Computed values

La_Hf in the TiN(001)/m-HfO<sub>2</sub>(010)/TiN(001) stack with 7.5 excess O per nm², N = 9.4×10¹³ cm⁻², m-HfO<sub>2</sub> site coordinated to 7 O, 3.0 Å from the electrode's outermost plane at interface 1 | HSE (remark: one site in one model; includes another atom's leaving its site) | number of electrons transferred from the defect to the electrode (Bader): -0.65 | Bader charge on La: 2.21 e